Calculated properties

[Te(C₄H₂O₆)(OH)₄]²⁻(aq), octahedral, singlet, ligand bound by 2 alcohol O; ligand, in any protonation state: L-tartrate
functional: ωB97M-V/SMD//B3LYP-D4 with no outer waters
WBI for Te–O (ligand alcohol donor): 0.54
WBI_min(Te–OH): 0.62
maximum tellurium–hydroxide bond order (Wiberg): 0.65

initially bare anatase TiO2(001), after replacing 5.5 O per nm² by S, reaction O(surface) + H2S(g) → S(surface) + H2O(g), 1.28 nm² cell
functional: HSE06//r²SCAN+rVV10
remark: not checked against measurements; the starting surface has a lower form
average ΔE of reaction over the coverage range from 3.1 per nm² to the present coverage: 0.09 eV

Cd-doped wurtzite ZnO with Cd on 8.33% of cation sites, (0001) epitaxial film, +2% biaxial strain, alloy modeled by one Zn₄₄Cd₄O₄₈ SQS
functional: DFT-LDA
remark: not checked against measurements
open-circuit LA velocity along c, vL^D: 5.95 km/s

Hf₀.₅Zr₀.₅O₂:(Sr,Nb) in the polar Pca2₁ phase, on 6.25% and 12.5% of cation sites respectively, zero stress, single Hf₁₃Zr₁₃Nb₄Sr₂O₆₄ SQS, single domain, axis 1 ∥ long axis, axis 3 ∥ P (fluorite reference)
functional: DFT-LDA
remark: not checked against measurements
C44: 78 GPa
C55: 79 GPa
C66: 111 GPa

a-In₂O₃, O atom (neighbours In at 2.07 Å (which has 5 O), In at 2.14 Å (5 O), In at 2.16 Å (6 O)), undefected host, quenched structure no. 7, broadening width 1 eV, energies corrected to reproduce the experimental peak in ZnO
functional: r²SCAN with half a core hole
remark: such values missed their lab check; a learned potential made the glass
O K-edge XANES onset energy at σ = 0.25 Mb: 531.17 eV
O K-edge XAS centroid (528–548 eV): 538.16 eV
oxygen K-edge absorption peak energy (1st of 2 peaks): 533.6 eV
energy of the 2nd of 2 maxima in the oxygen K-edge X-ray absorption spectrum: 543.0 eV

α-Al₂O₃, defect pair of substitutional Mg on the Al site and substitutional N on the O site, charge 0, spin 1, about C1 symmetry, nucleus: N with 3 Al at 1.91 to 2.25 Å and 1 Mg at 2.30 Å, part of the defect and with the most spin
functional: hybrid DFT (HSE06)
net p-electron spin within the atom's projector augmented-wave sphere: 1.074 electrons

HF₂⁻ attack on the Si-Si bond of Si(OH)₃-SiH₂BH₃⁻ in water (cluster model of B-doped silicon), explicit solvation by 3 further H2O, 1 mol dm⁻³ etchant, by an associative mechanism
functional: ωB97M-V/C-PCM//B3LYP-D4
remark: this method missed its lab check; continuum solvation is poor at so high a charge
Gibbs free energy of activation ΔG‡ at 25 °C for the greatest climb from the reactants or any previously reached minimum: 121.9 kJ/mol
log10 of the pseudo-first-order Eyring rate constant per bond in s⁻¹ at 25 °C and 1 mol/L etchant: -8.6

cubic SrTiO3 (Pm-3m), Ir on Sr's site
functional: G0W0@r²SCAN + r²SCAN relaxation energies
remark: spin-orbit coupling matters here, and is left out; less sure for a partly filled d or f shell; an unsure finite-size correction; the host's gap is unsure; not converged with the cell's size; not checked against measurements
(5+/3+) defect level above the top of the valence band: 0.50 eV

cleavage of the Si–Ge bond by aqueous NH₂O⁻ in the Si(GeH₃)₂(OH)-GeH₃ cluster model of SiGe, explicit solvation by 3 further H2O, 1 mol dm⁻³ etchant, by an associative mechanism
functional: LC-ωPBE-D3(BJ)/SMD//B3LYP-D4
remark: this method missed its lab check; ωB97M-V's barriers for Ge and SiGe are far above those from measured etch rates
Gibbs free energy of activation ΔG‡ at 25 °C for the greatest climb from the reactants or any previously reached minimum: 44.5 kJ/mol
log10 of the pseudo-first-order Eyring rate constant per bond in s⁻¹ at 25 °C and 1 mol/L etchant: 5.0

Ge-Si bond oxidation by H₂O₂ + HF in water (SiGe, cluster model Ge(SiH₃)₂(OH)-SiH₃), 3 more explicit waters, c(etchant) = 1 mol/L, etchant preassembled, oxidation in multiple steps
functional: ωB97M-V/SMD//B3LYP-D4
remark: this method missed its lab check; ωB97M-V's barriers for Ge and SiGe are far above those from measured etch rates
Gibbs free energy of activation ΔG‡ at 25 °C for the greatest climb from the reactants or any previously reached minimum: 71.4 kJ/mol
common logarithm of the transition-state theory (TST) rate per bond per second with 1 molar pre-associated etchant at 25 °C: 0.3

entrance complex for the TaCl₄ + GeH₃Cl abstraction channel of the gas-phase TaCl₅ + GeH₃ reaction, doublet state
functional: ωB97X-D3(BJ)
entropy difference ΔS vs. free reactants (298 K, 1 bar): -133.0 J/(mol K)
tantalum–germanium interatomic distance for the additional bond joining the reactants: 2.93 Å
Ta–Ge Mayer BO (additional inter-reactant bond): 0.45
total Hirshfeld charge of the reactant 1 fragment: -0.13 e
integrated spin density on the atoms of reactant 1: 0.45

intermediate of the aqueous Si(OH)₂F-OSi(OH)₃ + HF₂⁻ reaction (Si–O cleavage, SiO₂ cluster model), 2 further explicit waters, etchant at 1 mol/L, associative path; at this point: adduct
functional: ωB97M-V/SMD//B3LYP-D4
Wiberg bond index of the Si–O bond to the leaving group: 0.66
central Si atomic charge (IAO): 1.96 e
IAO charge on the leaving O: -1.03 e

silicon-rich hydrogenated amorphous silicon nitride (SiN:H) with 13% H (modelled as Si52N56H16), reaction Si-H + HCl → Si-Cl + H2 of one molecule with one Si-H bond, at one 1.48 Å bond picked as typical, with the attacked Si bonded to 1 H and 3 N, and the leaving H to 1 Si
functional: PBE0-D3(BJ) on r²SCAN+rVV10 geometries
remark: the glass is a bond-switching model
calculated Γ-point band gap of the cell before the molecule is introduced: 3.99 eV
calculated Eg(Γ) of the cell in the reactant complex: 3.97 eV
calculated Γ-point band gap of the cell at the transition state: 3.93 eV
calculated HOMO–LUMO gap of the product cell at Γ: 3.99 eV

layered hexagonal AlN kept flat, O substituting on 6.25% of the anion sites, with vacancies on 2.08% of the cation sites compensating, clamped to the wurtzite phase's (0001) plane at -2% biaxial strain, Al47N45O3 cell
functional: DFT (r2SCAN)
remark: the same calculation in HSE06 missed its lab check
calculated band gap Eg (counting any defect levels): 4.37 eV

P-3m1 HfS₂ doped with 3.1×10^20 cm^-3 As on S sites (1.04% substitution), periodically doped bulk layered solid, neutral dopants, cell held at the pristine r2SCAN+rVV10 size and shape, no spin-orbit interaction
functional: TASK on r²SCAN+rVV10 geometries
remark: not checked against measurements
calculated mean energy of the second-lowest minority-spin As p level in the gap (above the valence band edge): 0.86 eV
calculated bottom of the second-lowest minority-spin As p level in the gap (above the valence band edge): 0.84 eV
calculated top of the second-lowest minority-spin As p level in the gap (above the valence band edge): 0.87 eV
filling of the second-lowest minority-spin As p level in the gap: 0.0 %
share on As of the second-lowest minority-spin As p level in the gap: 37 %

tetragonal (P42/nmc) HfO2 with Y on 6.25% of the cation sites and compensating vacancies on 1.56% of the O sites, clamped to the polar phase's (111) plane at -1% biaxial strain, in its own lowest orientation, one quasi-random Hf30Y2O63 cell
functional: DFT (PBEsol)
remark: the same calculation in r2SCAN+rVV10 missed its lab check; the tetragonal cell is distorted, and is tetragonal only on average
energy relative to the polar orthorhombic Pca2_1 film: 30.6 meV per formula unit

amorphous ZrF4, reaction Zr(py)2* + 4 F* → Zr vacancy + ZrF4(py)2(g) (py = pyridine) at a top Zr atom (originally bonded to 6 F), 1.39 nm² cell
functional: RPBE//r²SCAN+rVV10
remark: not checked against measurements; one site of one small amorphous model
etch product desorption energy: 1.09 eV

OsSi (Pm3̄m), freestanding 3.09 nm (100) film, 21 atomic layers, Si-terminated on both sides, T = 300 K, transport along [010], projected onto atomic spheres
functional: DFT (r2SCAN)
remark: magnetic here, unlike the bulk, perhaps spuriously; functionals differ widely on its moments; another spin state competes
percentage of ballistic conductance due to states more than 75% localized within 5 Å of the surface: 30 %

amorphous Ga-Zn oxide (Ga:Zn = 1:1), O atom (bonded to 2 Ga and 1 Zn; 2.59 Å from the defect) at an O vacancy (charge 0; the missing O was bonded to 2 Ga and 1 Zn; nearest metals Ga at 1.4 Å, Zn at 1.8 Å, Ga at 2.0 Å, Zn at 3.1 Å and Zn at 3.2 Å)
functional: DFT (r2SCAN)
remark: not checked against measurements; a learned potential made the glass; with the core hole its sign may differ
O 1s XPS binding energy shift (initial-state approximation) referenced to the mean of all O sites in the defect-free film: -0.42 eV
initial-state oxygen 1s core-electron binding energy minus that of the same atom without the defect: 0.26 eV

Cu adatom on Ag(110)
functional: transition-state theory on r²SCAN+rVV10
remark: this method missed its lab check on barriers
per-path rate constant for hopping in the direction with the second-lowest barrier at 25 °C: 1.8e-09 s⁻¹
per-path rate constant for hopping in the direction with the second-lowest barrier at 100 °C: 3.3e-05 s⁻¹
per-path rate constant for hopping in the direction with the second-lowest barrier at 250 °C: 2.4 s⁻¹
per-path rate constant for hopping in the direction with the second-lowest barrier at 400 °C: 1200 s⁻¹

Ge(100)-(2×1) with 0.5 ML OH and 0.5 ML H, one of each per dimer, every OH on the same side of the dimer row, reaction O-H* + AlMe2(OiPr) → O-AlMe(OiPr)* + CH4 (first ligand exchange), 1.28 nm² simulation cell
functional: rev-vdW-DF2//r²SCAN+rVV10
remark: not checked against measurements
binding energy before reaction (negative if bound): -1.73 eV
reaction energy with both reactants and products at infinite separation: -1.94 eV
reaction energy for the lowest-energy site found, between separated reactants and separated products: -2.52 eV
energy of reaction from isolated reactants to adsorbed products, before any product desorbs: -2.07 eV
E_des of the gaseous product: 0.13 eV

Ge on Ga's site near the interface of amorphous Al2O3 on amorphous InGa3Zn2O8, 0.6 Å into the amorphous InGa3Zn2O8 from interface 1, at a site bonded to 4 O
functional: HISS
remark: one site in one model; shallow levels aren't counted
lowest-formation-energy charge state across the whole amorphous InGa₃Zn₂O₈ band gap: 1 e

the gas-phase protolysis MoBr4 + CH3CH(CH3)OH → Mo(CH3CH(CH3)O)Br3 + HBr
functional: ωB97X-D3(BJ)
R_Mo–Br (reacting bond in reactant 1): 2.36 Å
Mayer bond order of the first reactant's reacting molybdenum–bromine bond: 1.17
Hirshfeld atomic charge on molybdenum in reactant 1: 0.49 e
reacting H-O bond distance in reactant 2: 0.96 Å
second-reactant Mayer bond order for the H–O bond that undergoes reaction: 0.98

Ru(0001), with a quarter layer of O in hcp hollows (2×2), recoil ejection of O from the surface, topmost O, bonded to 3 Ru atoms of the slab, initial velocity along the outward normal, 1.01 nm² supercell, T = 0 K
functional: r²SCAN molecular dynamics
remark: not checked against measurements
estimated outward kinetic energy Ek retained by the oxygen atom after ejection by a recoil of 6.322 eV: 0.19 eV
estimated outward kinetic energy Ek retained by the oxygen atom after ejection by a recoil of 8.669 eV: 2.59 eV

originally bare monoclinic HfO₂(1̄11) to which HF has been added at 0.8 per nm², recoil ejection of Hf from the surface, kick along the outward normal to the Hf atom, which has 6 Hf-O and 1 Hf-F bonds to the surface and lies 1.71 Å below the highest atom, 1.31 nm² cell at 0 K, one trajectory after a recoil of 25.3 eV, the departing fragment being the kicked atoms with any ligands that hung on them, less any that have broken away
functional: r²SCAN molecular dynamics
μ of the departing fragment within its integration spheres at 113.43 fs: 0.00 μB
μ of the departing fragment within its integration spheres at 146.25 fs: 0.00 μB
μ of the departing fragment within its integration spheres at 177.22 fs: 0.00 μB
μ of the departing fragment within its integration spheres at 206.95 fs: 0.00 μB
μ of the departing fragment within its integration spheres at 241.94 fs: 0.00 μB

alpha-quartz SiO2 (P3221), Zr on Si's site next to interstitial Li, charge 0, spin 1/2, about C2 symmetry, nucleus: Si with 4 O at 1.59 to 1.62 Å, 3.2 Å from the atom with the most spin, mean of 2 alike
functional: hybrid DFT (HSE06)
N↑ − N↓ in the atom's Voronoi cell: 0.003 electrons

amorphous indium-zinc oxide (1:1 In:Zn), O atom (bonded to 3 In and 1 Zn; 3.03 Å from the defect) at an O vacancy holding two H (charge +2; as one H on metal and a hydroxyl; the missing O was bonded to 3 In; nearest metals In at 1.9 Å, In at 2.3 Å, In at 2.7 Å, Zn at 3.3 Å and Zn at 3.4 Å)
functional: LAK on r²SCAN geometries
remark: such values missed their lab check; a learned potential made the glass; includes a lasting rearrangement of the glass
C_Q(¹⁷O): 1.46 MHz

C/Mo(111), C areal density 1.9 nm⁻², minimum-energy site
functional: RPBE on rescaled rev-vdW-DF2 geometries
remark: the same calculation in rev-vdW-DF2 missed its lab check on pure metals
C adsorption energy relative to gas-phase CH₄ − 2 H₂ (negative = exothermic): 1.50 eV

the reaction Ti(CH3)Cl3* + AlCl3* → Ti(CH3)Cl2* + AlCl4* on Al-terminated Al3Ti(110)
functional: harmonic transition-state theory on r²SCAN+rVV10//rev-vdW-DF2
remark: the same calculation in rev-vdW-DF2 missed its lab check on barriers; may include the slab's own magnetism; further bonds break past the saddle
lg(k_rev/s⁻¹) at 300 °C, site-normalised, unit coverages: 10.1

cubic Sc₂O₃, defect pair of substitutional F on the O site and substitutional N on the O site, q = 0
functional: DFT (r2SCAN)
Sc Bader charge (mean of 2 atoms, 1.7 Å from defect centre): 2.02 e
Bader effective charge of an individual O atom at a distance of 2.6 Å from the defect center: -1.39 e
Bader effective charge of an individual O atom at a distance of 2.7 Å from the defect center: -1.39 e
Bader effective charge of an individual O atom at a distance of 2.8 Å from the defect center: -1.39 e
Bader effective charge of an individual O atom at a distance of 2.9 Å from the defect center: -1.38 e
Bader effective charge of an individual Sc atom at a distance of 2.9 Å from the defect center: 2.08 e

film of SiO₂ on (001) Si₀.₇₅Ge₀.₂₅ fully strained to Si, O atom (bonded to 2 Si at 1.59 to 1.70 Å with an angle of 163°; 2.4 Å from the defect's centre; 0.4 Å into the Si0.75Ge0.25 from the interface) at a Ge vacancy (charge -1; spin moment 1 μB; 2.1 Å into the Si0.75Ge0.25 from the interface) in a stack
functional: hybrid DFT (HSE06)
remark: one small model of the interface; the alloy is an ordered stand-in
ground-state IAO charge of O: -0.94 e

cubic SrTiO₃:Nb (Pm-3m) with Nb_Ti on 3.7% of Ti sites, 6.2×10²⁰ cm⁻³, non-SOC calculation, ordered array of neutral impurities, host at its undoped r2SCAN lattice constants
functional: TASK on r²SCAN geometries
remark: not checked against measurements; forms that distort the whole host were lower
EF − EC: 0.106 eV